compound  symmetry  functional  result
C6H4BrN3O4  P21/c  r2SCAN+rVV10  formation energy per atom -0.12 eV atom⁻¹
LaNb₃O₉  P2₁/m  DFT-r2SCAN  electron effective mass along b 0.59 m0; electron effective mass at 7° from the c axis 1.5 m0; effective mass of conduction electrons along a direction inclined 7° to the reciprocal lattice vector a* 4.1 m0
NaCuGa₂Se₄  I-4  DFT-r2SCAN  ΔE(VB1–VB2) 0.12 eV
TiRhSn  P63/mmc  DFT-r2SCAN  absolute value of the spin moment μS at the Ti site (SOC included) 0.35 μ_B